DFT results

Formula, Symmetry, Functional, E_f [eV/atom]
CoSn4, "I41/acd, No. 142", SevenNet-l3i5 (machine-learned potential), -0.08